monoclinic Zr2Li6O7 (C2/c, no. 15); hybrid DFT (HSE06); calculated band gap E_g 5.70 eV
orthorhombic AlSCl (Pca21, no. 29), start: r²SCAN; GW (G0W0 from r2SCAN); calculated band gap E_g 6.98 eV
cubic SnGaFe6 (Fm-3m, no. 225); DFT (r2SCAN); calculated band gap E_g 0.00 eV
hexagonal FeRe4Hf9 (P63/mmc, no. 194); DFT (r2SCAN); calculated band gap E_g 0.00 eV
monoclinic MgPb2F6 (P21, no. 4); r2SCAN+rVV10; calculated band gap E_g 5.31 eV
tetragonal silver oxide (P42/mmc, no. 131); DFT-PBE; calculated band gap E_g 0.00 eV [lab value: Ag2O (Pn-3m): band gap 1.2 eV (300 K)]
cubic InMnRu2 (Fm-3m, no. 225); DFT (r2SCAN); calculated band gap E_g 0.00 eV
tetragonal CoRbO2 (I-42d, no. 122); r2SCAN+U; calculated band gap E_g 1.34 eV
rhombohedral HgSrO2 (R-3m, no. 166), start: r²SCAN; GW (G0W0 from r2SCAN); calculated band gap E_g 4.63 eV
CaMg2 (P63/mmc); DFT-PBE; calculated band gap E_g 0.00 eV
triclinic WLaBaLiO6 (P1, no. 1); hybrid DFT (HSE06); calculated band gap E_g 4.70 eV
orthorhombic SiAsO3F (Pnma, no. 62); an optimally tuned hybrid with spin-orbit coupling; calculated band gap E_g 7.69 eV